Simulation summary

formula  space group  case  functional  remark  result
shorted capacitor of monoclinic (P21/c) HfO2 (001) between RuAl(110) electrodes  -  8 cation planes thick, clamped to the polar phase's lattice, twofold axis a along the polar phase's long axis, CsCl-type RuAl strained to fit the film, abrupt single-domain model  LDA on r²SCAN+rVV10 geometries  not checked against measurements  energy measured from that of the same MIM capacitor with a polar film -36 meV per formula unit; areal interface-plus-field energy relative to the polar capacitor 0.09 J/m2
zinc-blende gallium monoarsenide  F-43m  substitutional tantalum on the gallium site (Ta_Ga), defect charge +2, concentration 1e20 cm⁻³, carrier-phonon scattering not included  r²SCAN + T-matrix and Boltzmann transport  this method missed its lab check on dopants that give free carriers; the defect's scattering is probably a little low  relative lowering of the 300 K lattice thermal conductivity 51 %; defect contribution to the thermal resistivity at 300 K 25 m K/kW
C on Si's site with added F near the interface of SiO2 on the polar faces of 4H-SiC  -  5.8 Å into the 4H-SiC from interface 1, the Si face, (0001), of 4H-SiC against SiO2  HSE06  one site in one model; not checked against measurements  E_bind(F) w.r.t. F_i 7.3 Å into 4H-SiC, positive if bound, EF = E_midgap of 4H-SiC 0.09 eV; binding energy (positive if bound) relative to interstitial F 7.3 Å into the 4H-SiC, Fermi level at the CBM of 4H-SiC -0.28 eV
silicon cluster Si(SiH3)2(OH)-H: Si-H cleavage by aqueous F⁻ with NH4⁺  -  3 extra explicit H2O, [preassociated etchant] = 1 M, associative mechanism  DLPNO-CCSD(T)/CBS//B3LYP-D4 plus ωB97M-V/SMD solvation  this method missed its lab check  free energy of activation ΔG_act (25 °C, max. rise from reactants or any prior minimum) 79.0 kJ mol⁻¹; per-bond log10 TST rate (rate in s⁻¹) for 1 M preassociated etchant at T = 25 °C -1.0
amorphous In-Ga-Zn oxide (In:Ga:Zn = 3:1:1)  -  O atom (bonded to 3 In and 1 Ga at 1.86 to 2.65 Å), defect-free, quenched sample 6  LAK on r²SCAN geometries  such values missed their lab check; a learned potential made the glass; the sign means little, as η is near 1  ¹⁷O C_Q -2.02 MHz
AlOs  Pm-3m  P at a vacancy trap on the Al sublattice, P adjacent to 8 Os and 6 Al, including the cost of creating the Al vacancy, relative to gas-phase P2 and pure aluminum  r2SCAN  not checked against measurements  solution energy without ZPE correction -0.59 eV; ZPE-corrected solution energy -0.56 eV
bare Al(111) surface  -  ordered monolayer of the alcohol C8H18O (R-OH → RO* + ½ H2, R = octyl)  rev-vdW-DF2  not checked against measurements; a thicker slab binds a little more weakly; a small difference, which magnifies errors  energy change per molecule added on taking the packing density from 3.63 to 4.15 per nm² (negative if energy is released) -1.4 eV; energy change per molecule added on taking the packing density from 4.15 to 4.84 per nm² (negative if energy is released) -1.2 eV
Hg-doped InAs (F-43m, 2.8×10²⁰ cm⁻³, 1.56% of In sites substituted)  -  neutral dopants in a periodic supercell, lattice constants fixed at the undoped r2SCAN+rVV10 values, without SOC  TASK on r²SCAN geometries  not checked against measurements  Ev(doped) − Ev(undoped) for the lowest sublevel of the split edge -0.366 eV; spectral weight of the lowest sublevel of the split valence band edge 7 %; doping-induced shift of the second-lowest sublevel of the split valence band edge 0.074 eV; weight of the second-lowest split VBM level in the spectral function 92 %
BPSG with an atomic ratio B:P:Si = 3:2:14 (modeled as Si28B6P4O75)  -  reaction Si-O + HCl → Si-Cl + H-O of one molecule with one Si-O bond, one typical bond, r = 1.61 Å, θ(Si–O–Si) = 150°, nearest neighbors of attacked Si: 4 O, of leaving O: 2 Si  r²SCAN+rVV10  the glass is a bond-switching model  zero-point correction ΔE_ZPE for the intact molecule adjacent to the bond before reaction (vs. isolated molecule and pristine glass) 0.05 eV; transition-state ΔZPE with respect to the free molecule and the bare glass 0.10 eV; ΔE_ZPE for the reaction (starting from the free gas and the empty glass) 0.13 eV
the aqueous reaction NH2OH + H16Si10 (SMILES [SiH2]1[SiH]2[SiH2][SiH]3[SiH2][SiH]1[SiH2][SiH]([SiH2]2)[SiH2]3) → H19NOSi10 (SMILES NO[SiH]1[SiH2][SiH]2[SiH2][SiH]([SiH3])[SiH2][SiH]([SiH2]1)[SiH2]2)  -  undissociated molecules at 1 mol/L in pure water, no explicit solvent  PBE0-D3(BJ)/SMD//B3LYP-D4  checked against only a few measurements  reaction Gibbs energy ΔrG at 25 °C 6.6 kJ mol⁻¹
HfSiO4  I41/amd  La on Hf's site next to P on Si's site, charge 0, C2v symmetry  r2SCAN  -  mean P–O distance (defect P to 4 O neighbours) 1.533 Å; total spin moment m_spin 0 μB
rhombohedral YOF  R-3m  Au on Y's site  DD-RSH-CAM  -  zero-phonon line (ZPL) for hole capture at q = -2 4.32 eV; relaxation energy E_rel (hole capture, initial charge -2) 1.64 eV; average phonon energy ⟨ħω⟩ for hole trapping at a defect of charge -2 42 meV; S (Huang–Rhys, lower bound) for h⁺ capture at q = -2 39.1; classical energy barrier for hole capture by multiphonon emission at charge -2 1.10 eV; emission maximum assuming radiative hole capture by a center of charge -2 2.68 eV
titanium (Ti)  P63/mmc  Cr solute  PBEsol on r²SCAN geometries  the same calculation in r2SCAN missed its lab check; this route is in doubt  equilibrium interstitial diffusion activation energy Q, measured from its lowest-energy site 1.12 eV
free-standing Hf0.5Zr0.5O2 slab (parent phase: monoclinic P21/c, orientation: (-111), cation layers: 6)  -  Hf and Zr in alternate planes, bare, doped with 1 La for Hf and 1 F for O per 44 Å² cell, dopants in the outermost cation layer  r²SCAN+rVV10  not checked against measurements  La solution energy with hexagonal La2O3 and HF as sources and monoclinic HfO2 and H2O as sinks -2.421 eV per La; dopant-induced shift in the vacuum-level step ΔE_vac (dopant side minus far side) -0.91 eV
cleavage of the lateral-edge Si-O bond of SiF-O at a corner of the Si6O9 prism cluster for SiO2, other corners H-terminated, by HF in aqueous solution  -  3 additional explicit water molecules, 1 M etchant, associative mechanism  ωB97M-V/SMD//B3LYP-D4  this method missed its lab check  electronic energy of the pre-reaction complex with respect to the separated reactants -26.2 kJ mol⁻¹; E_elec rel. to isolated reactants (TS1, Si-F formation/H transfer) -5.4 kJ mol⁻¹; ΔEel (separated reactants → INT1 adduct) -34.4 kJ mol⁻¹; Eel(TS2, Si–O forming) − Eel(separated reactants) -4.1 kJ mol⁻¹; electronic energy of the second reaction intermediate (adduct) measured from the reactants at infinite separation -20.8 kJ mol⁻¹; electronic energy of TS3 (H transfer) relative to the separated reactants -19.6 kJ mol⁻¹
solid Cr(C6H5F)(CO)3 (C6H5F has SMILES Fc1ccccc1)  -  molecular crystal, space group P21/c, 4 formula units per primitive cell  PBE0-D4//rev-vdW-DF2  the same calculation in rev-vdW-DF2 missed its lab check on differences between like compounds; melting and decomposition are ignored; this method overstates metal-organics' vapor pressures, on average over tenfold  decimal logarithm of the saturated vapour pressure in Pa at 25 °C 0.3; decimal logarithm of the saturated vapour pressure in Pa at 75 °C 2.6; decimal logarithm of the saturated vapour pressure in Pa at 125 °C 4.2; T_sub(P_vap = 1 Torr) 337 K